Pt7Pd2 (P-31m)
functional: PBEsol+DMFT
largest screened d-shell local moment in the paramagnetic phase: 0.094 μ_B
highest instantaneous on-site magnetic moment of the d electrons: 0.769 μ_B
quasiparticle mass enhancement: 1.033

Sn2S3, sheet
functional: r2SCAN meta-GGA
a: 3.710 Å
unit cell dimension b: 10.66 Å
separation of the outermost nuclei along the surface normal: 3.801 Å

NaZr2TiF11 (C2/m), neutral F vacancy (site 2 of 5), 30-atom cell, from the pure elements
functional: DFT (PBEsol)
E_form: 5.8 eV

FeIr2Ni8 (C2/m, no. 12), (110) face, thickness t = 6.8 Å
functional: HSE06 hybrid DFT
DOS within ~0.2 eV of E_F: 0.249 states/eV per atom
spin polarization near the Fermi level: -1.99 %
largest atomic spin magnetic moment: 3.449 μ_B

HgP2 (P4_32_12, no. 96)
functional: r2SCAN meta-GGA
cell volume per atom: 23 Å^3/atom

AgCuAl4 (P3m1, no. 156), neutral antisite Al on the Cu sublattice (AlCu), relative to the pure elements, supercell of 24 atoms
functional: OFR2
remark: doubtful
E_form: -0.3 eV

Fe3Co3Ni (I4mm, no. 107)
functional: DFT (PBEsol)
cell volume per atom: 11 Å^3/atom

Hf3S4SeTe (Cm), sheet, 1 layer
functional: r2SCAN+D3(BJ)
electron affinity (EA): 4.9 eV

CuBi, In substituting for Bi (11-fold site) in a sheet, 1 in 16
functional: DFT (PBEsol)
DOS within ~0.4 eV of E_F: 0.339 states/eV per atom

6H-BaFeO3, Si replacing O (SiO) (site 1 of 2), on 1 of 18 sublattice sites
functional: HSE06 hybrid DFT
DOS within ~0.4 eV of E_F: 0.014 states/eV per atom
total spin moment m_s of the cell: 22 μ_B
largest atomic spin magnetic moment: 4.045 μ_B

W3Ru (Pm-3n, no. 223), Zr replacing W (ZrW), on 1 of 24 sublattice sites
functional: DFT-LDA
DOS within ~0.4 eV of E_F: 0.961 states/eV per atom

Cs4Cu3NiAs4 (P1, no. 1)
functional: r2SCAN meta-GGA
theoretical density: 4.795 g/cm^3
nearest-neighbor distance averaged over all atoms: 2.713 Å
a: 7.295 Å
unit cell dimension b: 7.914 Å
unit cell dimension c: 7.920 Å
average distance from Cu to its 5 nearest neighbors: 2.409 Å

ordered CdS0.8Se0.2 (R-3m, no. 166)
functional: GW (G0W0 from r2SCAN)
calculated maximum bandgap in the neighbourhood of the Fermi energy: 0.668 eV
calculated electronic gap between occupied and empty levels: 0.668 eV

thoreaulite (Ta2SnO6), Bi replacing Ta (BiTa), on 1 of 8 sublattice sites
functional: r2SCAN+SOC
remark: doubtful
calculated maximum bandgap in the neighbourhood of the Fermi energy: 1.129 eV

NaAl2TaO6 (R-3, no. 148)
functional: N12
ΔH_f: -2.7 eV atom⁻¹

YAgAl (P-6m2, no. 187), neutral antisite Y on the Ag sublattice (YAg), relative to the pure elements, supercell of 36 atoms
functional: PET-MAD-S 1.6 (machine-learned potential)
E_form: 1.5 eV

BiSO3F (P2_1/m, no. 11)
functional: HSE06 hybrid DFT
electron effective mass: 0.66 m_e

Cr3Pd2, film, in (110) orientation,, thickness ~8 Å, Ta replacing the outermost Cr atoms
functional: r2SCAN meta-GGA
remark: doubtful
DOS within ~0.2 eV of E_F: 0.556 states/eV per atom
spin polarization near the Fermi level: 39.81 %
largest atomic spin magnetic moment: 2.856 μ_B

BaMg2Au (Cmcm, no. 63), (001) face, thickness t = 16.8 Å
functional: BEEF-vdW
DOS within ~0.2 eV of E_F: 0.587 states/eV per atom

Na2AgAuTe2 (P-6m2), (11-20) surface, 7.0 Å film
functional: r2SCAN meta-GGA
surface energy: 0.3 J m-2

LaCoC2 (Cc), (010) surface, 5.4 Å film
functional: AM05
valence band maximum below the vacuum level: 2.6 eV

TiPt4S10 (P-3m1, no. 164), neutral missing Pt atom (VPt) (site 2 of 2), relative to the pure elements, supercell of 45 atoms
functional: rVV10
E_form: 4.0 eV

Zr6Ga2Al (P-62m, no. 189)
functional: HSEsol
DOS within ~0.2 eV of E_F: 0.806 states/eV per atom

Ga8Al2AsPSb8 (Cm)
functional: MS-PBEl
calculated E_g: 0.0 eV